First-principles data

Q: What does r2SCAN meta-GGA give for the point defect Fe_i in AlN (q = +3, 1 unpaired spin)?
A: The Fe–N interatomic distance (3 closest N neighbours) is 2.00 Å, the Fe–N bond-stretching stiffness for each of the 3 N atoms closest to Fe is 6.5 eV/Å², the interatomic distance r between Fe and its 4th–6th closest N atoms is 2.16 Å, the radial spring constant between iron and the 4th to 6th closest nitrogen atoms is 1.5 eV/Å², the Fe–Al interatomic distance (3 closest Al neighbours) is 2.22 Å and the Fe–Al bond-stretching stiffness for each of the 3 Al atoms closest to Fe is 11.1 eV/Å².